First-principles data

Q: What does PBEsol give for the (001) surface of V4AgTe8 (F-43m) (5.4 Å film)?
A: The E_vac − E_F is 4.77 eV.

Q: What does HSE12s give for a (10-10)-oriented TaMnGe surface (P-62m) (thickness t = 16.7 Å) (remark: doubtful)?
A: The E_vac − E_F is 4.28 eV.

Q: What does MGGAC give for a (11-20)-oriented Ti₆NO₂ surface (P-31m) (thickness t = 10.2 Å)?
A: The E_vac − E_F is 3.64 eV.

Q: What does PBEsol give for a (110)-oriented Hf₅MnFe₄ surface (P4/mmm) (thickness t = 4.4 Å)?
A: The E_vac − E_F is 4.04 eV.